Simulation summary

Within r2SCAN+rVV10, the band of the rock of CH3 bonded to Si (mixed with the motion of the slab's own bonds; the higher in wavenumber of 2 such; 10 modes per cell) on amorphous SiO2 with 4.1 Si-CH3 per nm² (1.5 nm² cell) (remark: such values missed their lab check in r2SCAN+rVV10; one small patch, and a learned potential made the glass; less sure, as it couples to atoms that were held) is found to have a harmonic wavenumber of the band's lowest mode of 794 cm-1, a harmonic wavenumber of the band's highest mode of 867 cm-1, a harmonic wavenumber (as seen by a field normal to the surface) of 841 cm-1 and a harmonic wavenumber (as seen by a field parallel to the surface) of 813 cm-1.